Computed values

AlN(0001) with every top Al capped, three quarters by OH and one quarter by H$_{2}$O, recoil ejection of N from the surface, N knocked outward at 0° to the surface normal, starting 2.87 Å below the highest atom, 4 N-Al bonds to the substrate, 1.00 nm² supercell at 0 K | r2SCAN | mean nitrogen-aluminum bond length to the surface before the kick: 1.90 angstrom | Bader charge on the kicked N atom before the kick: -2.39 e | pre-recoil average Bader net charge of the aluminum atoms bonded to it: 2.41 e